{"formula": "RbKPdBr3Cl", "sg": "Pm", "xc": "GGA-PBEsol", "remark": "doubtful", "directionally averaged hole effective mass (harmonic mean) [mₑ]": 3.151}
{"formula": "HgTl2SnI4", "sg": "C2/m", "xc": "BLYP", "remark": "doubtful: it relaxed to a cell whose proportions differ from the given one's by over 8%", "directionally averaged hole effective mass (harmonic mean) [mₑ]": 1.347}
{"formula": "ZrSnGe2O8", "sg": "Imm2", "xc": "r²SCAN", "directionally averaged hole effective mass (harmonic mean) [mₑ]": 1.605}
{"formula": "SrCuP", "sg": "F-43m", "xc": "AM05", "remark": "doubtful: the gap is so narrow that the bands may be inverted", "directionally averaged hole effective mass (harmonic mean) [mₑ]": 0.208}
{"formula": "CsAuO2", "sg": "C2/m", "xc": "r²SCAN", "directionally averaged hole effective mass (harmonic mean) [mₑ]": 1.407, "median optical transition energy [eV]": 6.313}
{"formula": "BeHgZnTe3", "sg": "Imm2", "xc": "TASK", "directionally averaged hole effective mass (harmonic mean) [mₑ]": 0.246}
{"formula": "SrH4O2BrCl", "sg": "Cm", "xc": "MS0", "remark": "doubtful", "directionally averaged hole effective mass (harmonic mean) [mₑ]": 2.380}
{"formula": "Ba2HfS2Se2", "sg": "I4/mmm", "xc": "r²SCAN", "remark": "doubtful", "directionally averaged hole effective mass (harmonic mean) [mₑ]": 0.636}
{"formula": "Tl2AlH5", "sg": "P4/mmm", "xc": "LDA", "remark": "doubtful", "directionally averaged hole effective mass (harmonic mean) [mₑ]": 0.392}
{"formula": "RbNaCaH4", "sg": "I4mm", "xc": "r²SCAN", "directionally averaged hole effective mass (harmonic mean) [mₑ]": 2.073}
{"formula": "GaAl6BN8", "sg": "F-43m", "xc": "r²SCAN", "remark": "doubtful", "directionally averaged hole effective mass (harmonic mean) [mₑ]": 0.670}
{"formula": "Zr3PtS4Se4", "sg": "P3m1", "xc": "HSE06+D3(BJ)", "directionally averaged hole effective mass (harmonic mean) [mₑ]": 0.548}
{"formula": "MgCdZn2S3Se", "sg": "Cm", "xc": "revTPSS", "directionally averaged hole effective mass (harmonic mean) [mₑ]": 0.438}
{"formula": "HfPtSSe3", "sg": "Pm", "xc": "OFR2", "directionally averaged hole effective mass (harmonic mean) [mₑ]": 0.570}
{"formula": "Na2TlBiIBr5", "sg": "P1", "xc": "r²SCAN", "directionally averaged hole effective mass (harmonic mean) [mₑ]": 0.971, "ω_max(Γ) of the simulation cell [cm⁻¹]": 157.8, "ΔH_mix relative to Na2TlBiI6 (R3) and Na2TlBiBr6 (R3) [meV per atom]": 6.439}
{"formula": "Cs2SeF2Br3Cl", "sg": "Fmm2", "xc": "rMS-RPBEl", "remark": "doubtful", "directionally averaged hole effective mass (harmonic mean) [mₑ]": 2.887}